{"compound": "amorphous InGaZnO4 of low density (5.53 g/cm³)", "system": "24 Zn atoms, defect-free, quenched sample 6", "method": "r2SCAN", "remark": "not checked against measurements; a learned potential made the glass", "average initial-state chemical shift in Zn 1s binding energy for the 20 sites that are 4-fold coordinated by oxygen, referenced to the mean over all zinc sites [eV]": 0.05, "average initial-state chemical shift in Zn 1s binding energy for the 4 sites that are 5-fold coordinated by oxygen, referenced to the mean over all zinc sites [eV]": -0.26}